La3PtRh2Sn3 (10-10) surface (P-62m), thickness t = 19.4 Å | r²SCAN+SOC | density of states N(E) averaged over approximately EF ± 0.2 eV 0.556 states/eV per atom
HfS6Se2Zr3 (P1), neutral Li in an interstitial position, 24-atom supercell, referenced to the pure elements | HSE06+D3(BJ) (remark: doubtful: it includes the strain energy of another functional's geometry) | formation energy E_f -1.97 eV
PbSbO2I (Cmcm) | MS0 | cell volume per atom 22.3 Å³ per atom
tavorite-type FO4PV, Ti atom occupying a vanadium lattice site, substitution level 1/4 | DFT (PBEsol) | energy of substitution -2.68 eV